DFT results

Within r²SCAN, an O atom (bonded to 2 Ga and 1 Zn; 1.86 Å from the defect) at interstitial H (charge +1; as a hydroxyl; nearest metals Zn at 2.4 Å, In at 2.5 Å, Zn at 2.5 Å, Ga at 2.6 Å and Zn at 2.7 Å) in amorphous oxide with a metal composition of In:Ga:Zn = 3:2:1 (remark: not checked against measurements; a learned potential made the glass; without the cell's charged background, about 0.2 eV higher per unit of positive charge; with the core hole its sign may differ) is found to have an initial-state O 1s core-level binding energy shift relative to the O average in the defect-free film of 0.49 eV and an initial-state O 1s core-level binding energy shift relative to the same atom in the defect-free structure of 0.36 eV.

Within r²SCAN, an O atom (bonded to 3 Ga; 2.90 Å from the defect) at an O vacancy holding one H (charge -1; as H on metal; the missing O was bonded to 2 Ga and 1 Zn; nearest metals Zn at 1.6 Å, Ga at 1.7 Å, Ga at 1.9 Å, Ga at 3.2 Å and Ga at 3.2 Å) in amorphous oxide with a metal composition of In:Ga:Zn = 1:4:1 (remark: not checked against measurements; a learned potential made the glass; metals trap two of the electrons, and in HSE06 such forms are almost never as stable as charge +1; without the cell's charged background, about 0.2 eV higher per unit of positive charge; with the core hole its sign may differ) is found to have an initial-state O 1s core-level binding energy shift relative to the O average in the defect-free film of 0.67 eV and an initial-state O 1s core-level binding energy shift relative to the same atom in the defect-free structure of -0.15 eV.

An O atom (neighbours Ga at 1.90 Å (which has 4 O), In at 2.09 Å (5 O), In at 2.22 Å (6 O), In at 2.43 Å (6 O); 2.0 Å from the defect) at an O vacancy (charge +2; the missing O was bonded to 2 In and 1 Ga; nearest metals Ga at 1.7 Å, In at 2.1 Å, In at 2.3 Å, In at 3.2 Å and Ga at 3.3 Å) in amorphous oxide with a metal composition of In:Ga:Zn = 3:1:1 was studied in r²SCAN (remark: not checked against measurements; a learned potential made the glass; without the cell's charged background, about 0.2 eV higher per unit of positive charge; with the core hole its sign may differ), where its initial-state O 1s core-level binding energy shift relative to the O average in the defect-free film equals 0.80 eV and its initial-state O 1s core-level binding energy shift relative to the same atom in the defect-free structure equals 1.45 eV.

Within r²SCAN, an O atom (bonded to 1 In and 2 Zn; 3.73 Å from the defect) at interstitial H (charge -1; as a hydroxyl; nearest metals Zn at 2.4 Å, Zn at 2.5 Å, Ga at 2.5 Å, In at 2.8 Å and Ga at 3.0 Å) in amorphous In-Ga-Zn oxide (In:Ga:Zn = 2:1:3) (remark: not checked against measurements; a learned potential made the glass; metals trap two of the electrons, and in HSE06 such forms are almost never as stable as charge +1; includes a lasting rearrangement of the glass; without the cell's charged background, about 0.2 eV higher per unit of positive charge; with the core hole its sign may differ) is found to have an initial-state O 1s core-level binding energy shift relative to the O average in the defect-free film of -0.38 eV and an initial-state O 1s core-level binding energy shift relative to the same atom in the defect-free structure of -0.10 eV.

Within r²SCAN, an O atom (bonded to 3 Ga; 2.39 Å from the defect) at an O vacancy holding one H (charge -1; as H on metal; the missing O was bonded to 1 In and 2 Ga; nearest metals Ga at 1.6 Å, Ga at 2.0 Å, In at 2.2 Å, Ga at 3.3 Å and Ga at 3.3 Å) in amorphous In-Ga oxide (In:Ga = 1:5) (remark: not checked against measurements; a learned potential made the glass; metals trap two of the electrons, and in HSE06 such forms are almost never as stable as charge +1; without the cell's charged background, about 0.2 eV higher per unit of positive charge; with the core hole its sign may differ) is found to have an initial-state O 1s core-level binding energy shift relative to the O average in the defect-free film of 0.18 eV and an initial-state O 1s core-level binding energy shift relative to the same atom in the defect-free structure of -0.07 eV.

Within r²SCAN, an O atom (neighbours Ga at 1.82 Å (which has 4 O), Ga at 1.91 Å (5 O), Ga at 1.95 Å (5 O); 3.56 Å from the defect) at an O vacancy holding one H (charge -1; as H on metal; the missing O was bonded to 3 Ga; nearest metals Ga at 1.8 Å, Ga at 1.8 Å, Ga at 2.5 Å, Ga at 3.4 Å and Ga at 3.7 Å) in a-GaZnO (Ga:Zn = 5:1) (remark: not checked against measurements; a learned potential made the glass; metals trap two of the electrons; without the cell's charged background, about 0.2 eV higher per unit of positive charge; with the core hole its sign may differ) is found to have an initial-state O 1s core-level binding energy shift relative to the O average in the defect-free film of -0.38 eV and an initial-state O 1s core-level binding energy shift relative to the same atom in the defect-free structure of 1.12 eV.

Within r²SCAN, an O atom (bonded to 3 In and 1 Ga; 2.75 Å from the defect) at an O vacancy holding two H (charge +2; as one H on metal and a hydroxyl; the missing O was bonded to 2 Ga; nearest metals Ga at 1.8 Å, Ga at 2.0 Å, Ga at 2.7 Å, In at 3.3 Å and In at 3.5 Å) in a-InGaO (In:Ga = 1:2) (remark: not checked against measurements; a learned potential made the glass; without the cell's charged background, about 0.2 eV higher per unit of positive charge; with the core hole its sign may differ) is found to have an initial-state O 1s core-level binding energy shift relative to the O average in the defect-free film of 0.65 eV and an initial-state O 1s core-level binding energy shift relative to the same atom in the defect-free structure of 0.07 eV.

An O atom (bonded to 2 In, 1 Ga and 1 Zn; 3.15 Å from the defect) at interstitial H (charge +1; as a hydroxyl; nearest metals Zn at 2.5 Å, In at 2.8 Å, In at 2.9 Å, In at 2.9 Å and In at 3.0 Å) in amorphous oxide with a metal composition of In:Ga:Zn = 10:1:1 was studied in r²SCAN (remark: not checked against measurements; a learned potential made the glass; without the cell's charged background, about 0.2 eV higher per unit of positive charge; with the core hole its sign may differ), where its initial-state O 1s core-level binding energy shift relative to the O average in the defect-free film equals 0.95 eV and its initial-state O 1s core-level binding energy shift relative to the same atom in the defect-free structure equals -0.04 eV.

Within r²SCAN, an O atom (bonded to 3 In and 1 Ga; 3.68 Å from the defect) at an O vacancy (charge +2; the missing O was bonded to 3 In and 1 Ga; nearest metals In at 2.1 Å, Ga at 2.4 Å, In at 2.5 Å, In at 2.7 Å and Ga at 3.3 Å) in a-InGaO (In:Ga = 3:1) (remark: not checked against measurements; a learned potential made the glass; without the cell's charged background, about 0.2 eV higher per unit of positive charge; with the core hole its sign may differ) is found to have an initial-state O 1s core-level binding energy shift relative to the O average in the defect-free film of 0.54 eV and an initial-state O 1s core-level binding energy shift relative to the same atom in the defect-free structure of -0.19 eV.

Within r²SCAN, an O atom (bonded to 3 In; to 4 In without the defect; 2.16 Å from the defect) at an O vacancy holding one H (charge +1; as H on metal; the missing O was bonded to 3 In; nearest metals In at 1.9 Å, In at 2.3 Å, In at 2.6 Å, Zn at 3.3 Å and Zn at 3.3 Å) in amorphous In-Zn oxide (In:Zn = 1:1) (remark: not checked against measurements; a learned potential made the glass; includes a lasting rearrangement of the glass; without the cell's charged background, about 0.2 eV higher per unit of positive charge; with the core hole its sign may differ) is found to have an initial-state O 1s core-level binding energy shift relative to the O average in the defect-free film of -0.10 eV and an initial-state O 1s core-level binding energy shift relative to the same atom in the defect-free structure of -0.08 eV.

An O atom (bonded to 2 In and 2 Zn; 2.89 Å from the defect) at an O vacancy holding two H (charge +2; as one H on metal and a hydroxyl; the missing O was bonded to 2 In and 2 Zn; nearest metals Zn at 1.8 Å, In at 2.4 Å, In at 2.4 Å, Zn at 2.8 Å and Zn at 3.6 Å) in a-InZnO (In:Zn = 1:5) was studied in r²SCAN (remark: not checked against measurements; a learned potential made the glass; without the cell's charged background, about 0.2 eV higher per unit of positive charge; with the core hole its sign may differ), where its initial-state O 1s core-level binding energy shift relative to the O average in the defect-free film equals 0.82 eV and its initial-state O 1s core-level binding energy shift relative to the same atom in the defect-free structure equals 0.17 eV.

Within r²SCAN, an O atom (of a hydroxyl; neighbours Ga at 1.87 Å (which has 4 O), Ga at 1.89 Å (5 O); H at 1.016 Å; 1.02 Å from the defect) at interstitial H (charge +1; as a hydroxyl; nearest metals Ga at 2.3 Å, Ga at 2.6 Å, In at 2.7 Å, Ga at 2.8 Å and In at 3.0 Å) in amorphous oxide with a metal composition of In:Ga:Zn = 1:2:1 (remark: not checked against measurements; a learned potential made the glass; without the cell's charged background, about 0.2 eV higher per unit of positive charge; with the core hole its sign may differ) is found to have an initial-state O 1s core-level binding energy shift relative to the O average in the defect-free film of 0.52 eV and an initial-state O 1s core-level binding energy shift relative to the same atom in the defect-free structure of 1.22 eV.

Within r²SCAN, interstitial H (charge -1; with two electrons trapped on metals) in amorphous In-Ga-Zn oxide (In:Ga:Zn = 3:1:2) (remark: not checked against measurements; a learned potential made the glass; without the cell's charged background, about 0.2 eV higher per unit of positive charge; with the core hole its sign may differ; most sites may ionize in a larger cell; some sites aren't minima in HSE06; some sites include a lasting rearrangement of the glass; most sites are probably less stable than at charge +1) is found to have an initial-state O 1s binding energy shift (averaged over non-hydroxyl O within 4 Å of the defect, relative to the same atoms in the defect-free structure, mean of 28 sites) of -0.03 eV, an initial-state O 1s binding energy shift (averaged over non-hydroxyl O within 4 Å of the defect, relative to the same atoms in the defect-free structure, minimum of 28 sites) of -0.35 eV and an initial-state ΔEB(O 1s) (mean for non-hydroxyl O within 4 Å of the defect, referenced to the same atoms in the defect-free cell, highest of 28 sites) of 0.27 eV.

Within r²SCAN, an O atom (of a hydroxyl; neighbours In at 2.10 Å (which has 5 O), Zn at 2.26 Å (5 O), In at 2.28 Å (5 O); H at 0.990 Å; 0.99 Å from the defect) at an O vacancy holding two H (charge +2; as one H on metal and a hydroxyl; the missing O was bonded to 3 In and 1 Zn; nearest metals In at 2.2 Å, In at 2.4 Å, Zn at 2.5 Å, In at 3.1 Å and In at 3.2 Å) in amorphous oxide with a metal composition of In:Ga:Zn = 1:3:6 (remark: not checked against measurements; a learned potential made the glass; without the cell's charged background, about 0.2 eV higher per unit of positive charge; with the core hole its sign may differ) is found to have an initial-state O 1s core-level binding energy shift relative to the O average in the defect-free film of 0.71 eV and an initial-state O 1s core-level binding energy shift relative to the same atom in the defect-free structure of 1.24 eV.

Within r²SCAN, an O atom (neighbours Ga at 1.84 Å (which has 4 O), Ga at 1.86 Å (4 O), In at 2.14 Å (5 O); 2.4 Å from the defect) at interstitial H (charge -1; as H on metal; nearest metals Ga at 1.9 Å, In at 1.9 Å, Ga at 3.0 Å, Ga at 3.2 Å and Ga at 3.3 Å) in amorphous oxide with a metal composition of In:Ga:Zn = 2:3:1 (remark: not checked against measurements; a learned potential made the glass; usually not the lowest form at this charge; without the cell's charged background, about 0.2 eV higher per unit of positive charge; with the core hole its sign may differ) is found to have an initial-state O 1s core-level binding energy shift relative to the O average in the defect-free film of -0.38 eV and an initial-state O 1s core-level binding energy shift relative to the same atom in the defect-free structure of -1.03 eV.

Within r²SCAN, an O atom (neighbours Ga at 1.90 Å (which has 4 O), Ga at 1.93 Å (4 O), Zn at 2.04 Å (4 O), In at 2.33 Å (5 O); 3.16 Å from the defect) at an O vacancy (charge 0; the missing O was bonded to 2 In and 2 Zn; nearest metals In at 1.5 Å, Zn at 1.8 Å, Zn at 2.2 Å, Ga at 3.0 Å and In at 3.1 Å) in amorphous oxide with a metal composition of In:Ga:Zn = 1:1:4 (remark: not checked against measurements; a learned potential made the glass; with the core hole its sign may differ) is found to have an initial-state O 1s core-level binding energy shift relative to the O average in the defect-free film of 0.68 eV and an initial-state O 1s core-level binding energy shift relative to the same atom in the defect-free structure of 0.80 eV.

Within r²SCAN, an O atom (bonded to 1 In and 3 Zn; 3.10 Å from the defect) at an O vacancy holding one H (charge -1; as H on metal; the missing O was bonded to 2 In and 2 Zn; nearest metals Zn at 1.8 Å, In at 1.8 Å, Zn at 2.3 Å, In at 2.3 Å and Zn at 3.3 Å) in amorphous In-Zn oxide (In:Zn = 2:1) (remark: not checked against measurements; a learned potential made the glass; the structure isn't a minimum in HSE06; it may ionize in a larger cell; metals trap two of the electrons, and in HSE06 such forms are almost never as stable as charge +1; without the cell's charged background, about 0.2 eV higher per unit of positive charge; with the core hole its sign may differ) is found to have an initial-state O 1s core-level binding energy shift relative to the O average in the defect-free film of 0.02 eV and an initial-state O 1s core-level binding energy shift relative to the same atom in the defect-free structure of -0.01 eV.

An O atom (bonded to 1 In and 3 Zn; 3.13 Å from the defect) at an O vacancy holding one H (charge +1; as H on metal; the missing O was bonded to 2 In and 2 Zn; nearest metals Zn at 1.9 Å, In at 2.3 Å, Zn at 2.6 Å, In at 2.7 Å and Zn at 3.1 Å) in a-InZnO (In:Zn = 1:2) was studied in r²SCAN (remark: not checked against measurements; a learned potential made the glass; without the cell's charged background, about 0.2 eV higher per unit of positive charge; with the core hole its sign may differ), where its initial-state O 1s core-level binding energy shift relative to the O average in the defect-free film equals -0.17 eV and its initial-state O 1s core-level binding energy shift relative to the same atom in the defect-free structure equals 0.17 eV.

An O atom (bonded to 4 Zn; 3.39 Å from the defect) at interstitial H (charge +1; as a hydroxyl; nearest metals Zn at 2.3 Å, Zn at 2.4 Å, Ga at 2.8 Å, Zn at 3.1 Å and Ga at 3.2 Å) in amorphous oxide with a metal composition of In:Ga:Zn = 1:1:2 was studied in r²SCAN (remark: not checked against measurements; a learned potential made the glass; without the cell's charged background, about 0.2 eV higher per unit of positive charge; with the core hole its sign may differ), where its initial-state O 1s core-level binding energy shift relative to the O average in the defect-free film equals 0.03 eV and its initial-state O 1s core-level binding energy shift relative to the same atom in the defect-free structure equals 0.17 eV.

An O atom (bonded to 3 In; 3.06 Å from the defect) at interstitial H (charge -1; as a hydroxyl; nearest metals Zn at 2.6 Å, In at 2.6 Å, In at 2.9 Å, In at 2.9 Å and In at 3.0 Å) in amorphous oxide with a metal composition of In:Ga:Zn = 2:1:2 was studied in r²SCAN (remark: not checked against measurements; a learned potential made the glass; it may ionize in a larger cell; metals trap two of the electrons, and in HSE06 such forms are almost never as stable as charge +1; without the cell's charged background, about 0.2 eV higher per unit of positive charge; with the core hole its sign may differ), where its initial-state O 1s core-level binding energy shift relative to the O average in the defect-free film equals -0.24 eV and its initial-state O 1s core-level binding energy shift relative to the same atom in the defect-free structure equals -0.08 eV.

Within r²SCAN, an O atom (bonded to 2 Ga and 1 Zn; 3.92 Å from the defect) at interstitial H (charge +1; as a hydroxyl; nearest metals Ga at 2.5 Å, Zn at 2.6 Å, Zn at 2.7 Å, Ga at 2.8 Å and Zn at 3.0 Å) in a-GaZnO (Ga:Zn = 1:2) (remark: not checked against measurements; a learned potential made the glass; includes a lasting rearrangement of the glass; without the cell's charged background, about 0.2 eV higher per unit of positive charge; with the core hole its sign may differ) is found to have an initial-state O 1s core-level binding energy shift relative to the O average in the defect-free film of -0.10 eV and an initial-state O 1s core-level binding energy shift relative to the same atom in the defect-free structure of -0.04 eV.

Within r²SCAN, an O atom (bonded to 4 Zn; 3.03 Å from the defect) at an O vacancy holding one H (charge -1; as H on metal; the missing O was bonded to 4 Zn; nearest metals Zn at 1.9 Å, Zn at 2.0 Å, Zn at 2.1 Å, Zn at 2.2 Å and Zn at 3.4 Å) in a-GaZnO (Ga:Zn = 1:5) (remark: not checked against measurements; a learned potential made the glass; it may ionize in a larger cell; metals trap two of the electrons, and in HSE06 such forms are almost never as stable as charge +1; without the cell's charged background, about 0.2 eV higher per unit of positive charge; with the core hole its sign may differ) is found to have an initial-state O 1s core-level binding energy shift relative to the O average in the defect-free film of -0.13 eV and an initial-state O 1s core-level binding energy shift relative to the same atom in the defect-free structure of -0.09 eV.

An O atom (bonded to 2 Ga and 1 Zn; 3.16 Å from the defect) at interstitial H (charge -1; as a hydroxyl; nearest metals Ga at 2.5 Å, Zn at 2.5 Å, Zn at 2.5 Å, Ga at 3.0 Å and Ga at 3.0 Å) in a-GaZnO (Ga:Zn = 2:1) was studied in r²SCAN (remark: not checked against measurements; a learned potential made the glass; metals trap two of the electrons; includes a lasting rearrangement of the glass; without the cell's charged background, about 0.2 eV higher per unit of positive charge; with the core hole its sign may differ), where its initial-state O 1s core-level binding energy shift relative to the O average in the defect-free film equals 0.32 eV and its initial-state O 1s core-level binding energy shift relative to the same atom in the defect-free structure equals -0.19 eV.

Within r²SCAN, an O atom (bonded to 3 In; 2.95 Å from the defect) at interstitial H (charge -1; as H on metal; nearest metals Zn at 1.6 Å, In at 1.9 Å, Zn at 2.5 Å, Ga at 3.5 Å and Ga at 3.5 Å) in amorphous InGaZnO4 (remark: not checked against measurements; a learned potential made the glass; usually not the lowest form at this charge; without the cell's charged background, about 0.2 eV higher per unit of positive charge; with the core hole its sign may differ) is found to have an initial-state O 1s core-level binding energy shift relative to the O average in the defect-free film of -0.32 eV and an initial-state O 1s core-level binding energy shift relative to the same atom in the defect-free structure of -0.21 eV.